Compound & Space group & Method & Remark & Mixing energy relative to SrSn₂Te₃ and SrSn₂S₃ in the Immm structure [meV/atom] \\
\hline
Sr₂Sn₄TeS₅ & C2 & r²SCAN & doubtful: the cell and its end members may not have kept one structure & 10.91 \\
SrSn₂TeS₂ & C2 & DFT-LDA & doubtful: it includes the strain energy of another functional's geometry & 36.88 \\